First-principles data

| Crystal | Space group | Method | Result |
|---|---|---|---|
| CaCu2F6 | I4/mmm, #139 | r2SCAN+U | magnitude of e²qQ/h at the Cu site 113 MHz; maximum copper nuclear quadrupole resonance (NQR) frequency 56.4 MHz |
| GdKSiTe4 | P21, #4 | r2SCAN+rVV10 | magnitude of e²qQ/h at the Gd site 185 MHz; maximum gadolinium nuclear quadrupole resonance (NQR) frequency 94.8 MHz; zz component of the Si electric-field-gradient tensor in its principal axis system 0.45 ×10²¹ V/m²; Si quadrupolar asymmetry parameter η_Q 0.98 |
| CaAg2BiSb | P4/nmm | r2SCAN+rVV10 | magnitude of e²qQ/h at the Bi site 375 MHz; maximum bismuth nuclear quadrupole resonance (NQR) frequency 62.5 MHz; zz component of the Sb electric-field-gradient tensor in its principal axis system 7.65 ×10²¹ V/m²; Sb quadrupolar asymmetry parameter η_Q 0.00; magnitude of e²qQ/h at the Sb site 100 MHz; maximum antimony nuclear quadrupole resonance (NQR) frequency 30.1 MHz |
| Rb2CaPu3O12 | P-1 | r2SCAN+U | magnitude of e²qQ/h at the Ca site 3.59 MHz; maximum calcium nuclear quadrupole resonance (NQR) frequency 0.735 MHz |